Calculated properties

Formula  Symmetry  Theory  Remark  Largest atomic moment [μB]  Magnetisation [T]  Size of the spin polarisation at Fermi level [%]  Lead of parallel spins over the best other order [meV per magnetic atom]
Hf2Co2H  Cmce  PBEsol  the magnetic order is undecided  0.29  0.00  0.00  -1
Mn2FeN2  I4/mmm, tetragonal  r2SCAN  -  3.38  0.00  0.00  -211
MnCo3Ga2  Cmmm  r2SCAN  -  3.36  0.00  0.00  -28
W3Ru3Cd  Cm, monoclinic  r2SCAN  the magnetic order is undecided  0.33  0.01  0.00  0.0